Cd4ZnTe5(11-20) slab [R3m]; r2SCAN meta-GGA; valence band maximum below the vacuum level 5.52 eV
GaSb3O6(010) slab [Cmc2_1]; r2SCAN meta-GGA; valence band maximum below the vacuum level 6.35 eV
GeSbS [C2/m], (100) surface; r2SCAN+rVV10; valence band maximum below the vacuum level 4.91 eV
Mg3ZnTe4 [I-42m], (102) surface; r2SCAN+rVV10; valence band maximum below the vacuum level 5.91 eV
CsPrS2(0001) slab [P6_3/mmc]; r2SCAN+rVV10 (remark: 4f levels left out); valence band maximum below the vacuum level 2.26 eV
double perovskite Ba2NiWO6(111) slab; r2SCAN meta-GGA; valence band maximum below the vacuum level 4.37 eV
Sr2Ca(BO3)2(11-2) slab [C2/m]; r2SCAN meta-GGA; valence band maximum below the vacuum level 5.00 eV
BaCa2P2(10-11) slab [P-3m1]; r2SCAN meta-GGA; valence band maximum below the vacuum level 3.34 eV
LiCa2Nb3O10(001) slab [P2_1/c]; r2SCAN meta-GGA; valence band maximum below the vacuum level 5.47 eV
CuGa2AsTe2(001) slab [I-4m2]; r2SCAN meta-GGA; valence band maximum below the vacuum level 4.66 eV
HoBiS3(100) slab [Pnma]; r2SCAN meta-GGA (remark: 4f levels left out); valence band maximum below the vacuum level 5.59 eV
Dion–Jacobson RbLaNb2O7(010) slab [Imma]; r2SCAN+rVV10; valence band maximum below the vacuum level 4.85 eV
LaBiTe(001) slab [Pnma]; r2SCAN+rVV10; valence band maximum below the vacuum level 4.17 eV
CaNiAs2O7(010) slab [P-1]; r2SCAN+U; valence band maximum below the vacuum level 7.55 eV
perovskite SrHfS3(100) slab; r2SCAN+rVV10; valence band maximum below the vacuum level 6.35 eV
Lu2Te3 [Fddd], (010) surface; r2SCAN meta-GGA; valence band maximum below the vacuum level 5.25 eV
rhombohedral Bi2Se3 [R-3m], (0001) surface; r2SCAN+D4; valence band maximum below the vacuum level 5.91 eV
InGa2Te3(20-1) slab [C2/m]; DFT-LDA; valence band maximum below the vacuum level 5.10 eV
PrInO3 perovskite(121) slab; r2SCAN meta-GGA (remark: 4f levels left out); valence band maximum below the vacuum level 6.05 eV
Sc2Ti2O7(111) slab [C2/m]; r2SCAN meta-GGA; valence band maximum below the vacuum level 6.93 eV
In2GeSe(110) slab [I-42d]; r2SCAN+rVV10; valence band maximum below the vacuum level 4.98 eV
Cs2Zr(BO3)2 [R-3m], (0001) surface; r2SCAN meta-GGA; valence band maximum below the vacuum level 3.11 eV
Zn2Al2S5 [P21], (10-1) surface; r2SCAN meta-GGA; valence band maximum below the vacuum level 6.24 eV
Ge3Sb4O12(110) slab [I-43d]; r2SCAN meta-GGA; valence band maximum below the vacuum level 6.41 eV